Formula, Space group, Case, Theory, Remark, Result
Pt2Pd2Sn, C2/m, "(100) surface, 9.4 Å film", DFT-HSE06, -, vacuum work function 4.80 eV
tetragonal ordered Hf0.2Ti0.8C, I4/mmm, "(110) surface, 8.7-Å-thick slab", optB88-vdW, -, computed bandgap energy 0.00 eV
tetragonal CuNi8, I4/mmm, -, DFT-r2SCAN, -, a-axis lattice constant 7.414 angstrom; lattice parameter c 3.485 angstrom; density ρ 9.242 g cm⁻³; ⟨dNN⟩ 2.445 angstrom; average distance between Ni and its 12 nearest neighbours 2.467 angstrom
tetragonal RhScLaSi2, I-4m2, "(100) surface, 4.2-Å-thick slab", r2SCAN+SOC, -, computed bandgap energy 0.00 eV
hexagonal CuNiSr2P2, P-6m2, "P_i× defect, 24-atom host supercell", DFT-r2SCAN, -, "near-Fermi-level density of states (DOS, window half-width ≈ 0.4 eV) 0.281 states/eV per atom"
La3Zn2Al, P4/mmm, "(110) surface, 10.4 Å film", HISS+SOC, -, computed bandgap energy 0.00 eV
high-temperature BaSiO3, -, "Ga_Si defect, site fraction 1/8", DD-RSH-CAM, doubtful, computed largest spacing between adjacent energy levels near the Fermi level 5.195 eV
trigonal La3Te2S, P-3m1, "(11-20) surface, 8.6-Å-thick slab", DFT-HSE06, -, vacuum work function 2.64 eV